At the hybrid DFT (HSE06) level, Hg on the Sn site in tetragonal rutile SnO2 (charge -1, spin 1/2, about C2h symmetry, nucleus: Hg with 6 O at 2.14 to 2.31 Å, part of the defect and with the most spin) (remark: the isotropic part lacks core polarization) shows an isotropic ¹⁹⁹Hg hyperfine coupling a of -1667 MHz and an anisotropic ¹⁹⁹Hg hyperfine constant b (A∥ = a + 2b) of -168 MHz. According to hybrid DFT (HSE06), Hg on the Si site in 4H-SiC (4H polytype, charge 0, spin 1, on the hexagonal site of Si, about Cs symmetry, nucleus: Hg with 4 C at 2.12 to 2.21 Å, part of the defect, 2.21 Å from the atom with the most spin) (remark: the isotropic part lacks core polarization) has an isotropic ¹⁹⁹Hg hyperfine coupling a of -976 MHz and an anisotropic ¹⁹⁹Hg hyperfine constant b (A∥ = a + 2b) of -95.1 MHz. At the PBEsol on HSE06 geometries level, Hg on the Hf site in monoclinic HfO2 (charge -3, spin 1/2, about C1 symmetry, nucleus: Hg with 6 O at 2.28 to 2.59 Å, part of the defect and with the most spin) (remark: this charge is never the stable one; the isotropic part lacks core polarization) shows an isotropic ¹⁹⁹Hg hyperfine coupling a of 28230 MHz and an anisotropic ¹⁹⁹Hg hyperfine constant b (A∥ = a + 2b) of 10.8 MHz.